Computed values

1. O interstitial in amorphous In-Ga-Zn-O (In:Ga:Zn = 10:1:1), at a site where it rests at charge 0 as a peroxide ion, with O bonded to In at 2.29 Å, In at 2.37 Å, and O bonded to Zn at 2.07 Å, In at 2.18 Å, In at 2.30 Å, Fermi level at the conduction band minimum, against ½O2: DFT-HSE06 (remark: a learned potential made the glass; not checked against measurements, and a related check on crystals missed; a single hole may be bound too weakly; one site in one model) ΔE_f (charge -1) 0.49 eV
2. an adlayer of CH on Mo/N-terminated β-Mo2N(001), 1.08 nm² cell: optB88-vdW//rev-vdW-DF2 (remark: not checked against measurements) adlayer formation energy per adsorbate at 0.9/nm², with gaseous CH₄ and H₂ as reference states 0.38 eV, adlayer formation energy per adsorbate at 3.7/nm², with gaseous CH₄ and H₂ as reference states 0.60 eV, adlayer formation energy per adsorbate at 5.6/nm², with gaseous CH₄ and H₂ as reference states 0.72 eV
3. C40 MoSi₂, boron at the silicon position (B_Si): HSE06 + a hydrogenic model with r²SCAN's band mass (remark: an unsure finite-size correction; this method missed its lab check) transition level ε(0/−) measured from the VBM 0.00 eV, transition level ε(0/−) measured down from the CBM 0.54 eV
4. thermal ALD of RuSi on Ru/Si-terminated CsCl-type RuSi(110) from Ru(Me-amd)2(CO)2, then Si2H6, doses: 10 Pa for 2 s then 100 Pa for 10 s, with 5 s purges, Me-amd: N,N'-dimethylacetamidinate: a mean-field microkinetic model on optB88-vdW//rev-vdW-DF2 (worse than guessing on published processes) (remark: this model missed its lab check; growth from the precursor alone may be false; the model has no sink for the precursor's carbon, so any that stays limits growth; no growth of RuSi, with solid Si3N4 favoured; that may be false, as this functional puts deposition too far uphill; not yet steady) net growth per cycle (GPC) of Ru at 200 °C 0.00 atoms/nm², net growth per cycle (GPC) of Si at 200 °C 0.00 atoms/nm², net growth per cycle (GPC) of Ru at 300 °C 0.0067 atoms/nm², net growth per cycle (GPC) of Si at 300 °C 0.010 atoms/nm²
5. F-43m GaAs host with cadmium incorporated at 3.12% of the gallium lattice positions (6.9×10²⁰ cm⁻³), periodic neutral impurities, r2SCAN lattice of the undoped host, spin-orbit coupling neglected: HSE06 on r²SCAN geometries (remark: this method missed its lab check) Moss–Burstein shift from rigid-band doping of the pure host to the same hole concentration 0.437 eV, conductivity effective mass of the undoped host with the same number of holes in the rigid-band model 0.403 m_e, bare plasma frequency ω_p of the pristine host under rigid-band p-type doping to the same carrier density 1.53 eV
6. wurtzite Al0.67Sc0.33N with Gd on 16.7% of the cation sites, stress-free, one quasi-random Al24Sc16Gd8N48 cell, single domain: r²SCAN+rVV10 (remark: this method missed its lab check) piezoelectric charge constant d33 33.3 pm/V, piezoelectric charge constant d31 -12.8 pm/V, piezoelectric charge constant d15 -3.1 pm/V, substrate-clamped piezoelectric response d33,f along c 15.04 pm/V
7. Rh-Al compound RhAl (Pm3̄m, cubic), atomic site-swapping disorder, long-range atomic order 0.00, ordered limit 1, random limit 0: DFT-PBEsol (remark: the lattice partly rebuilt itself on relaxing; a cell changed shape, which a film might not allow; not fully relaxed) root mean square deviation (RMSD) of atomic positions from the lattice sites 0.82 Å, largest principal strain against the perfect crystal at equal volume (in any cell, uncertain by up to 2 points) 14.9 %
8. gas-phase dissociation Si(iBu)F2 → Si(iBu)F + F: r²SCAN-D4//ωB97X-D3(BJ) (remark: not checked against measurements) BDE(0 K) 5.46 eV
9. OH-terminated amorphous SiO₂ (4.1 OH nm⁻²), Si3H8 adsorbed, A = 1.45 nm² per cell: optB88-vdW//r²SCAN+rVV10 (remark: not checked against measurements; one patch of a glass that a learned potential made; the slab has a lower form) E_ads of the molecule (negative = bound) -0.90 eV
10. addition reaction MoO₂F₂ + BCl₃ → MoO(BCl₂O)ClF₂ in the gas phase: CCSD(T)//ωB97X-D3(BJ) (remark: not checked against measurements) enthalpy of reaction at 298 K -65.3 kJ/mol
11. elementary step CH₃C(C)CHC(CH₃)CH₂O* + O* → CH₃C(C)CHC(CH₃)CHO* + OH* on Ru(101̄1): optB88-vdW//rev-vdW-DF2 (remark: not checked against measurements) ΔE of reaction with adsorbates at infinite separation -0.12 eV
12. reactant complex of the gas-phase abstraction Ru(EtCp)2 + CH3 → Ru(cyclo[C(CH2CH2)CHCHCHCH])(EtCp) + CH4, spin multiplicity 2: PW6B95-D3(BJ)//ωB97X-D3(BJ) (remark: not checked against measurements) enthalpy change from the free reactants at 298 K -7.3 kJ/mol